DFT results

Task: estimate the r2SCAN+rVV10 result for a (20-3)-oriented InTe5 surface (space group Cm, monoclinic) (remark: perhaps lowered by a distortion).
Answer: surface energy 0.34 J/m²

Task: estimate the r2SCAN result for a (10-2)-oriented NNi2Sc6 surface (space group P21/c, monoclinic) (no spin).
Answer: surface energy 1.53 J/m²

Q: What does PBEsol give for the (101) surface of DyB2C2 (space group P4/mbm)?
A: The surface energy is 2.04 J/m².

Task: estimate the r2SCAN result for the (113) surface of Sc3HfSi8 (space group Pmm2).
Answer: surface energy 1.47 J/m²

Task: estimate the r2SCAN result for a (021)-oriented B2Er2Li2O10Se surface (space group P21/c, monoclinic) (remark: perhaps lowered by a distortion).
Answer: surface energy 0.97 J/m²

Q: What does r2SCAN give for a (10-2)-oriented GaInO5Sn surface (space group P2/m, monoclinic)?
A: The surface energy is 0.99 J/m².

Q: What does r2SCAN give for the (101) surface of MgCuSb (space group Pnma)?
A: The surface energy is 0.63 J/m².

Q: What does r2SCAN+rVV10 give for a (010)-oriented AsMgPSn surface (space group I212121, orthorhombic)?
A: The surface energy is 0.91 J/m².

Task: estimate the r2SCAN result for a (112)-oriented GaNi6Ti surface (space group P4/mmm, tetragonal).
Answer: surface energy 2.23 J/m²

Task: estimate the r2SCAN result for the (043) surface of Sc2Cu3Al5 (space group Cmc21).
Answer: surface energy 1.64 J/m²

Q: What does r2SCAN give for a (101)-oriented α-As2BaZn2 surface (remark: may be polar)?
A: The surface energy is 0.71 J/m².

Task: estimate the r2SCAN result for a (10-2)-oriented NaNb3O8 surface (space group P21/c, monoclinic).
Answer: surface energy 0.91 J/m²

Q: What does r2SCAN give for a (20-1)-oriented GaPS2Se2 surface (space group C2, monoclinic)?
A: The surface energy is 0.37 J/m².

Q: What does r2SCAN give for a (10-2)-oriented double perovskite IrLa2O6Zn surface?
A: The surface energy is 1.31 J/m².

Task: estimate the r2SCAN result for a (001)-oriented C2TaZr surface (space group I41/amd, tetragonal).
Answer: surface energy 1.66 J/m²

Q: What does r2SCAN+rVV10 give for a (01-15)-oriented Al3CuHf2 surface (space group R-3m, rhombohedral)?
A: The surface energy is 2.30 J/m².

Task: estimate the r2SCAN result for a (010)-oriented C4NbZr3 surface (space group Cmmm, orthorhombic).
Answer: surface energy 1.63 J/m²

Q: What does r2SCAN give for a (100)-oriented ordered Mg0.75Cd0.25Se surface (space group P-43m, cubic)?
A: The surface energy is 0.69 J/m².

Q: What does r2SCAN give for the (11-20) surface of PdBi (space group P63/mmc)?
A: The surface energy is 0.75 J/m².

Q: What does r2SCAN give for a (11-24)-oriented B4GdTa surface (space group P6/mmm, hexagonal)?
A: The surface energy is 2.51 J/m².

Q: What does r2SCAN give for a (130)-oriented As2K2Si surface (space group Ibam, orthorhombic)?
A: The surface energy is 0.26 J/m².

Task: estimate the r2SCAN result for a (10-12)-oriented AlFe3Nb2 surface (space group P63/mmc, hexagonal).
Answer: surface energy 2.68 J/m²

Q: What does r2SCAN+rVV10 give for a (210)-oriented BiIn surface (space group Fm-3m, cubic)?
A: The surface energy is 0.55 J/m².

Task: estimate the r2SCAN result for a (113)-oriented Al8CoTa2 surface (space group P4/mmm, tetragonal) (no spin).
Answer: surface energy 1.16 J/m²

Task: estimate the r2SCAN result for the (118) surface of YRhGa3Ge (space group I4/mmm) (remark: perhaps lowered by a distortion).
Answer: surface energy 0.77 J/m²

Q: What does r2SCAN+rVV10 give for the (0001) surface of Bi3Te2Se2 (space group R-3m)?
A: The surface energy is 0.16 J/m².

Q: What does r2SCAN+rVV10 give for a (110)-oriented Li3Se8Sn4 surface (space group C2/m, monoclinic)?
A: The surface energy is 0.39 J/m².

Task: estimate the r2SCAN result for a (10-12)-oriented Ca2CdO3 surface (space group P-3m1, trigonal).
Answer: surface energy 0.77 J/m²

Task: estimate the r2SCAN+rVV10 result for a (111)-oriented Bi3La2Sn3 surface (space group Pmmm, orthorhombic) (remark: perhaps lowered by a distortion).
Answer: surface energy 0.66 J/m²

Task: estimate the r2SCAN result for a (116)-oriented BeSb2Si surface (space group I-42d, tetragonal).
Answer: surface energy 0.81 J/m²

Task: estimate the r2SCAN result for the (101) surface of RbNa2NbO4 (space group I-42m) (remark: perhaps lowered by a distortion).
Answer: surface energy 0.81 J/m²

Q: What does r2SCAN give for the (12-32) surface of Sr4FeO6 (space group R-3c)?
A: The surface energy is 0.84 J/m².